Relaxed structures from a DFT study of the reaction Si3H8* → SiH3SiH2* + SiH3* on Si-terminated TaSi2(10-12) precovered with 7.9 CH3 per nm²

They can include metastable forms and reference structures, such as a clean host or a free molecule. Learned potentials proposed many of the starting structures, and made any amorphous part.

A slab (C12H36Si60Ta27), relaxed in rev-vdW-DF2 with the first 45 atoms held:
135
Lattice="14.3049 0 0 -4.6427 10.6756 0 0 0 27.5" pbc="T T F"
Si 10.787 1.638 6
Si 6.519 2.264 6.038
Si -0.298 5.197 6
Si 9.74 5.822 6.038
Si 2.923 8.755 6
Si -1.344 9.381 6.038
Si 13.721 0.529 6.488
Si 2.636 4.087 6.488
Si 5.857 7.646 6.488
Ta 8.317 0.564 6.88
Si 4.068 1.101 6.86
Ta 11.538 4.123 6.88
Si 7.289 4.66 6.86
Ta 0.454 7.681 6.88
Si 10.509 8.218 6.86
Ta 0.257 3.004 7.31
Ta 3.478 6.563 7.31
Ta 6.698 10.121 7.31
Ta 1.67 0.107 7.74
Ta 4.891 3.665 7.74
Ta 8.112 7.224 7.74
Si 9.069 3.049 7.759
Si -2.015 6.607 7.759
Si 1.205 10.166 7.759
Si 12.182 1.921 8.132
Si 1.098 5.48 8.132
Si 4.319 9.038 8.132
Si 6.761 2.045 8.581
Si 2.493 2.671 8.62
Si 9.981 5.604 8.581
Si 5.714 6.229 8.62
Si -1.103 9.162 8.581
Si 8.935 9.788 8.62
Si 9.695 0.936 9.069
Si -1.389 4.494 9.069
Si 1.831 8.053 9.069
Si 0.042 1.508 9.442
Si 3.263 5.067 9.442
Si 6.483 8.625 9.442
Ta 4.291 0.971 9.461
Ta 7.512 4.53 9.461
Ta 10.733 8.088 9.461
Ta 10.536 3.411 9.891
Ta -0.548 6.97 9.891
Ta 2.672 10.528 9.891
Ta 4.07 7.618 10.232
Ta 11.951 0.516 10.347
Si 5.052 3.462 10.318
Ta 0.882 4.074 10.321
Si 8.27 7.014 10.316
Si -2.801 10.594 10.336
Si 8.171 2.333 10.687
Si 11.393 5.876 10.661
Si 0.309 9.441 10.678
Si 1.695 6.65 11.118
Si 4.921 10.194 11.124
Si 12.765 3.07 11.276
Si 5.917 6.036 11.256
Si 9.111 9.567 11.348
Si 2.677 2.454 11.352
Si 5.632 1.372 11.823
Si 8.828 4.925 11.756
Si -2.234 8.503 11.796
Ta 3.498 4.997 11.948
Ta 0.265 1.395 11.983
Ta 6.679 8.504 11.983
Si 10.354 1.889 12.122
Si -0.747 5.455 12.081
Si 2.547 8.998 12.137
Ta 6.551 3.797 12.376
Ta 9.772 7.291 12.38
Ta 3.314 0.203 12.509
Ta 7.958 0.842 12.767
Ta 11.094 4.456 12.766
Si 4.315 7.402 12.803
Ta 0.114 7.966 12.758
Si 1.163 4.195 12.96
Si 12.136 0.304 13.095
Si 4.193 2.862 13.307
Si -3.768 9.945 13.33
Si 7.455 6.42 13.425
Si -2.189 6.746 13.506
Si 1.039 10.263 13.541
Si 8.924 3.204 13.605
Si 4.938 9.65 13.703
Si 2.094 6.524 13.762
H 11.74 2.978 14.199
Si -0.075 2.64 14.299
H 6.073 4.232 14.373
H -1.694 4.573 14.627
C 6.432 5.283 14.616
H 9.778 7.318 14.639
C 3.218 0.197 14.822
C 12.564 3.478 14.774
C 8.845 6.73 14.8
H 7.64 0.854 14.877
H 5.486 5.796 14.852
H -0.242 7.989 14.871
C 6.632 0.336 15.028
C 11.88 0.548 15.008
C -1.173 7.339 15.023
H 2.399 0.864 15.109
H 10.957 1.109 15.218
C 3.953 3.113 15.189
C 10.094 9.672 15.174
H -1.67 9.881 15.219
H 9.171 5.79 15.264
H 9.046 9.37 15.259
H 4.093 0.533 15.389
H 4.164 4.166 15.409
H 12.721 1.04 15.505
H 6.032 1.103 15.533
H 2.917 2.917 15.476
H 7.021 5.122 15.531
H 8.267 7.345 15.512
H 7.142 10.226 15.454
H -0.801 6.463 15.576
C 4.875 9.134 15.564
C 2.333 6.299 15.658
H -1.782 7.96 15.694
H -3.599 8.903 15.664
H 2.237 10.208 15.735
H -4.076 10.611 15.724
H 4.609 2.494 15.817
H 12.273 3.332 15.825
H 5.712 8.46 15.809
H 3.939 8.59 15.762
H 3.379 6.129 15.95
H 1.738 5.445 16.017
C 0.569 2.485 16.106
H 1.972 7.203 16.175
H 4.913 10.008 16.23
H 1.492 1.923 16.28
H 0.707 3.502 16.509
H -0.221 2.012 16.71
